Simulation summary

ordered SnReSe2.5Te1.5 (P3m1), pressurized to 2 GPa; r2SCAN+rVV10 (remark: doubtful: the average over energy may be far from the value at the Fermi level itself, and can even change the other way); DOS within ~0.4 eV of E_F: 0.526 states/eV per atom
ZrTiV3Ni (R3m); HSE03; DOS within ~0.2 eV of E_F: 0.715 states/eV per atom
ordered Cs1.5Li1.5As (R-3m); MACE-MPA-0 (machine-learned potential); arithmetic mean of the Voigt and Reuss shear moduli: 6.57 GPa; VRH Young's modulus: 17.19 GPa; C11: 23.23 GPa; C12: 7.99 GPa; C13: 11.93 GPa; C33: 26.20 GPa
V3Cr3Ge2 (Pmm2); AM05 (remark: doubtful: it includes the strain energy of another functional's geometry); ΔH_f: -0.34 eV/atom